Computed values

| compound | symmetry | case | experiment | functional | remark | conduction-band effective mass [m0] |
|---|---|---|---|---|---|---|
| Sc3In2N5 | #12 | - | - | DFT-PBE | - | 0.52 |
| cristobalite-type BPO4 | #82 | - | - | DFT-PBEsol | - | 0.58 |
| Cd5SeTe4 | #160 | (0001) in-plane biaxial strain of -3.6%, no out-of-plane cell relaxation | - | DFT-PBEsol | - | 0.06 |
| AlB3N4 | Pmm2 | at 4 GPa | - | PBE+D3(BJ) | - | 0.67 |
| TlGa2P3 | #119 | - | - | DFT (LDA) | - | 0.04 |
| beta-Si3N4 | P63/m | +0.75% uniaxial strain along [0001] | Si3N4 (amorphous): electron mass 0.5 m_e (film, approximate value) | GFN1-xTB (tight binding) | - | 1.30 |
| β-NaHSO4 | - | strained +2.4% in shear between [100] and [010] | - | SCAN | - | 0.54 |
| InGa2Al3P6 | Cm | -1.6% uniaxial strain along [001] | - | DFT-PBEsol | - | 0.36 |
| YInN2 | #65 | - | - | DFT-PBE | - | 0.13 |
| In8Te2Se5S | #6 | - | - | PBE+D3(BJ) | doubtful: the gap is so narrow that the bands may be inverted | 0.07 |
| PbBi2TiO6 | #146 | - | - | PW91 | doubtful | 0.85 |
| CaSrTi2O6 | #38 | -2% equibiaxial strain in (001) | - | DFT-PBE | - | 0.63 |
| Mg2ZnO3 | #164 | +1.6% strain along [1-100], no Poisson relaxation | - | GLLB-SC | - | 0.38 |
| TaNb2VO10 | #6 | - | - | DFT-r2SCAN | - | 2.39 |
| Ge4SSe3 | #6 | (001) in-plane biaxial strain of +2%, no out-of-plane cell relaxation | - | GLLB-SC | doubtful | 0.28 |
| In4HfGeSi2O14 | Cm | - | - | rSCAN | - | 0.36 |
| cubic CsPbBr3 | Pm-3m | +1.2% uniaxial strain along [110] | - | DFT-PBE | - | 0.23 |
| BiCuSO | #129 | cell parameters taken from BiCuSeO | - | DFT (LDA) | doubtful: the gap is so narrow that the bands may be inverted | 0.16 |
| Ti5SiN8 | I-4 | - | - | DFT-PBE | - | 1.29 |
| GaS | - | isolated sheet, cell parameters taken from GaSe | - | DFT-PBEsol | - | 0.19 |
| In4PAs3 | I-42m | - | - | DFT-r2SCAN | - | 0.02 |
| WMoO6 | Amm2 | -1.5% uniaxial strain along [010] | - | DFT-PBE | - | 0.44 |
| InGaScAlO6 | #8 | - | - | DFT-PBE | - | 0.33 |
| GeSi3O8 | #5 | +2% equibiaxial strain in (001) | - | LAK | - | 0.54 |